Simulation summary

Sc4Pt4BiSb3 [P-43m] by BEEF-vdW → alloy formation enthalpy from the F-43m parent compounds ScPtSb and ScPtBi 2.486 meV/atom